## ScPO₄(100)–Ru(0001) interface
r²SCAN+rVV10 with HSE06 band edges results
n-SBH: 2.40 eV

## Pn-3m Cu2O(110) on P63/mmc CaIn2P2(10-10)
r²SCAN+rVV10 with HSE06 band edges results
valence-band edge of Cu₂O above that of CaIn₂P₂: -1.47 eV
conduction-band edge of Cu₂O above that of CaIn₂P₂: -0.663 eV